Computed values

CH3CCH2(ads) → CH2CCH2(ads) + H(ads) on the Cu(111) surface / r2SCAN+rVV10//rev-vdW-DF2 (remark: the same calculation in rev-vdW-DF2 missed its lab check) / forward activation barrier from the adsorbed reactant 0.95 eV
wurtzite-type Al0.67Sc0.33N with magnesium substituted on 8.33% and titanium on 8.33% of the cation sites, 0 GPa, Al24Sc16Ti4Mg4N48 quasirandom supercell, single configuration, one polar domain / HSE06 (remark: not checked against measurements; functionals disagree widely) / e33 3.22 C/m2
hydroxylated monoclinic HfO2(-111) surface (2.3 terminal OH/nm², 2.3 bridging OH/nm²), surface Hf atom (bonded to 6 O, and to F of the adsorbate; 1.6 Å below the adsorbate-free surface's top heavy atom; one of 2 alike) beside intact adsorbed ClF3, adsorbed at a surface density of 0.76 × 10¹⁴ per cm² / HSE06 ΔSCF on r2SCAN+rVV10 geometries (remark: its lab check passed, but had no case like this; partly dissociated, with a bond stretched by over 18%; at best metastable, as a reacted form is lower; less sure for a transition metal in a compound) / ΔEB(Hf 4f7/2) relative to the substrate line 0.24 eV
homogeneous gas reaction in which WCl5 and SiH(CH3)3 swap ligands to yield WHCl4 and SiCl(CH3)3 / transition-state theory with Eckart tunneling on PW6B95-D3(BJ)//ωB97X-D3(BJ) (remark: not checked against measurements; strong spin-orbit coupling is left out) / log10 rate constant (cm3 molecule-1 s-1, 100 °C, high-P limit) -18.0 / log10 rate constant (cm3 molecule-1 s-1, 200 °C, high-P limit) -17.3 / log10 rate constant (cm3 molecule-1 s-1, 300 °C, high-P limit) -16.9 / log10 rate constant (cm3 molecule-1 s-1, 400 °C, high-P limit) -16.5
gaseous Sc(acac)3, 10 Pa in 100 Pa of N2, acac: acetylacetonate / unimolecular rate theory on PBE0-D3(BJ) (remark: the same calculation in ωB97M-V missed its lab check on main-group rates) / log10 of an upper bound on the total one-step unimolecular decomposition rate in s⁻¹ at 100 °C -18.9 / log10 of an upper bound on the total one-step unimolecular decomposition rate in s⁻¹ at 200 °C -10.7 / log10 of an upper bound on the total one-step unimolecular decomposition rate in s⁻¹ at 300 °C -5.3 / log10 of an upper bound on the total one-step unimolecular decomposition rate in s⁻¹ at 400 °C -1.6 / minimum possible temperature for the overall single-step unimolecular decomposition rate to reach 0.01 s⁻¹ 390 °C
the gas-phase dissociative electron attachment e⁻ + Zn(OSiH3) → Zn + SiH3O⁻ / B2GP-PLYP-D3(BJ)//ωB97X-D3(BJ) (remark: not checked against measurements) / thermochemical threshold at 0 K -1.05 eV
yttrium-doped wurtzite GaN (8.33% of cation sites), (0001) film, +2% epitaxial strain, one Ga44Y4N48 SQS supercell / LDA (remark: not checked against measurements) / c-axis longitudinal acoustic velocity with piezoelectric stiffening 7.35 km s⁻¹
α-quartz silicon dioxide (P3_221), Fe_i, N↑ − N↓ equivalent to 3 μB at q = +1 and 4 μB at q = 0, higher-lying local minimum at q = 0 / DD-r2SCAN (remark: such values missed their lab check) / vertical optical ionization energy, electron to the conduction band, initial charge state 0 4.85 eV / vertical luminescence energy for valence-band hole capture, initial defect charge 0 5.73 eV
amorphous InGaZnO4, In atom (bonded to 5 O; 2.24 Å from the defect) at an O vacancy (charge +2; the missing O was bonded to 1 In and 2 Zn; nearest metals In at 2.2 Å, Zn at 2.4 Å, Zn at 2.5 Å, Ga at 2.7 Å and Ga at 2.8 Å) / HSE06 on r2SCAN geometries (remark: such values missed their lab check, which had only other elements; a learned potential made the glass; the sign means little, as η is near 1) / nuclear quadrupole interaction constant C_Q(¹¹⁵In) 219 MHz
isolated neutral Fe–Bi atom pair, lab energies for Bi on stationary Fe, classical scattering off the repulsive wall of the lowest electronic state found / scalar-relativistic r2SCAN (remark: not checked against measurements) / Sn at 474 eV 765 eV Å² / Sn at 1423 eV 1450 eV Å² / Sn at 4742 eV 2660 eV Å² / Sn at 14226 eV 4390 eV Å²
product-complex minimum on the gas-phase potential energy surface for the protolysis Ni(CH2CHCH2)2 + CH3OH → Ni(CH2CHCH2)(CH3O) + CH3CHCH2, singlet state / ωB97X-D3(BJ) / d(H–C) for the bond formed by the reaction 1.10 angstrom / MBO of the H–C bond that forms in the reaction 0.95
N_O in amorphous In-Ga-Zn-O (In:Ga:Zn = 1:2:1), charge +1, as N bonded to an O, with O bonded to In at 2.17 Å, and N bonded to Ga at 1.89 Å, Ga at 1.96 Å, Ga at 1.98 Å / r2SCAN (remark: a learned potential made the glass) / O-N bond length 1.493 angstrom / highest harmonic vibrational frequency of the defect atoms (host fixed) 838 1/cm / Bader partial charge on that oxygen -0.82 e / Bader partial charge on that nitrogen -0.97 e